First-principles data

triclinic ordered Ba0.75Sr0.25LaNSe in P1, No. 1 / AM05 (remark: doubtful: it includes the strain energy of another functional's geometry) / ΔE_mix vs. Pca21 BaLaNSe and Pca21 SrLaNSe 8.007 meV/atom